Simulation summary

GGA-PBEsol run on Bi3 O9 Ru2 Sc1 in C2/m, #12, pressure: 10 GPa (remark: doubtful) finished: volume = 12 Å³ per atom